Simulation summary

r2SCAN+U predicts that RbLiMnO3 (space group P-1) has a site magnetic moment (max.) of 2.57 μ_B, a Js of 0.00 T and an energy advantage of parallel spin alignment over the best alternative arrangement of -90 meV per magnetic atom. r2SCAN+U predicts that He2NiFeF6 (space group P4/mmm) has a site magnetic moment (max.) of 4.03 μ_B and an absolute spin polarisation at the Fermi level of 100 %.